Simulation summary

optB88-vdW//rev-vdW-DF2 run on atomic F adsorbed on Al-terminated NiAl(100) (remark: the same calculation in rev-vdW-DF2 missed its lab check on binding energies) finished: adsorption Gibbs free energy ΔG_ads(T, p) at T = 200 °C and p = 10 Pa, harmonic approximation = -5.07 eV, adsorption Gibbs free energy ΔG_ads(T, p) at T = 300 °C and p = 10 Pa, harmonic approximation = -4.87 eV, adsorption Gibbs free energy ΔG_ads(T, p) at T = 400 °C and p = 10 Pa, harmonic approximation = -4.67 eV